Computed values

With r2SCAN, we obtain for orthorhombic AlHf$_3$Ti$_2$ [No. 65] a nearest-neighbour bond length d(Hf–Al) of 2.95 angstrom and a nearest-neighbour bond length d(Hf–Ti) of 2.95 angstrom.
Calculations on K2SeBr6 [P4/mnc] with r2SCAN+rVV10 yield a nearest-neighbour bond length d(Se–Br) of 2.58 angstrom and a nearest-neighbour bond length d(K–Br) of 3.40 angstrom.
With r2SCAN, we obtain for orthorhombic RuYZn [No. 74] a first-neighbor distance r(Zn–Zn) of 2.62 angstrom, a nearest-neighbour bond length d(Ru–Zn) of 2.66 angstrom and a nearest-neighbour bond length d(Y–Ru) of 3.09 angstrom.
Calculations on monoclinic Br$_8$CsK$_2$Os [No. 10] with r2SCAN+rVV10 yield a nearest-neighbour bond length d(Os–Br) of 2.49 angstrom, a first-neighbor distance r(Br–Br) of 2.95 angstrom, a nearest-neighbour bond length d(K–Br) of 3.20 angstrom and a nearest-neighbour bond length d(Cs–Br) of 3.77 angstrom.